Computed values

| crystal | symmetry | case | functional | remark | calculated band gap [eV] | measured |
|---|---|---|---|---|---|---|
| CoZrScSi₂ (010) | C2/m | 7.7 Å slab | HSE06 | - | 0.00 | - |
| MgCdZnTe3 | - | (010) film, about 9 Å thick (on the ordered crystal's own axes) | HSE06 | - | 2.82 | - |
| BiCuS₂ | Fdd2 | - | HSE06 | - | 1.04 | BiCuS2 (Pnma): band gap 1.65 eV |
| calcium thiosilicate (Ca₂SiS₄) | Fddd | (001) surface, 11.2 Å slab | r2SCAN+D3(BJ)-ATM | - | 3.14 | - |
| In₆N₂AsPSb₂ | Cm | - | HSEsol | - | 0.00 | - |
| MnFrBr₃ | P6₃/mmc | - | r2SCAN | not the ground state | 2.33 | - |
| gallium phosphide (GaP) | P4₂/mnm | (001) surface, 3.8 Å slab | HSE12 | - | 3.24 | bulk GaP (F-43m): band gap 2.24 eV (300 K) |
| ordered Mo₃Sb₀.₅As₀.₅ | Pm-3 | - | PBEsol+DMFT | - | 0.00 | - |
| SnCaBa | Pnma | - | PBEsol | - | 0.21 | - |
| ordered NaCl₀.₈Br₀.₂ (010) | C2/m | 4.0 Å slab | HISS | - | 6.04 | - |
| Bi₂AgNi (10-10) | P-3m1 | 11.1 Å slab | HSE06 | - | 0.00 | - |
| AlIrLu | P-62m | - | TASK | - | 0.00 | - |